First-principles data

* cubic titanium (space group #225), (111)-oriented surface, 14.2 Å thick film: DFT (LDA) density of states within about 0.2 eV of the Fermi level 1.896 states/eV per atom
* monoclinic Ni3In2Bi2 (space group #12), (001)-oriented surface, 5.1 Å thick film: DFT-PBEsol density of states within about 0.2 eV of the Fermi level 0.782 states/eV per atom